{"compound": "Pb₂CdI₆", "space_group": "P3̄1m, no. 162", "system": "(0001) plane strained biaxially by -1.5%", "method": "HSE06+D3", "lowest zone-center optical phonon frequency (negative if imaginary) [cm⁻¹]": 16.98}
{"compound": "ZnCdAs₂O₇", "space_group": "Cc, no. 9", "method": "HSE06", "volume per atom [Å³/atom]": 13.0}
{"compound": "Ga₃Al₂Bi₃Sb₂", "space_group": "C2, no. 5", "system": "(001) plane strained biaxially by +0.8%", "method": "r2SCAN", "lattice constant a [angstrom]": 14.13, "cell length b [angstrom]": 6.326, "lattice constant c [angstrom]": 9.948, "density [g/cm3]": 6.040, "avg. NN distance r_NN [angstrom]": 2.701, "smallest first-neighbour distance of gallium [angstrom]": 2.675}
{"compound": "TiCoPtGa", "space_group": "I4̄m2, no. 119", "system": "under 8 GPa", "method": "r2SCAN", "remark": "without LO-TO splitting", "highest optical phonon frequency at Γ [cm⁻¹]": 307}
{"compound": "Au₃Ag₂Sn", "space_group": "R32, no. 155", "method": "r2SCAN", "density of electronic states g(E) within roughly 0.2 eV on either side of the Fermi level [states/eV per atom]": 0.244, "Drude ħω_p (rms average over x, y and z) [eV]": 5.583, "unscreened plasma energy in the basal plane [eV]": 5.634, "Drude plasma frequency for light polarized along c [eV]": 5.480, "orientationally averaged ρλ figure of merit [10⁻¹⁶ Ω m²]": 15.08, "basal-plane ρλ [10⁻¹⁶ Ω m²]": 14.12}
{"compound": "TiSTe", "space_group": "P6̄m2, no. 187", "method": "LDA", "density of electronic states g(E) within roughly 0.2 eV on either side of the Fermi level [states/eV per atom]": 0.927, "largest atomic spin magnetic moment [μB]": 0.000, "spin polarisation near the Fermi level [%]": 9.40}
{"compound": "ordered Ba₀.₅Ca₀.₅ZnPb", "space_group": "P3̄m1, no. 164", "method": "PBEsol", "calculated energy gap [eV]": 0.00}
{"compound": "BeZnPb₂P₂As₂", "space_group": "P1, no. 1", "method": "r2SCAN+SOC", "volume per atom [Å³/atom]": 23.5}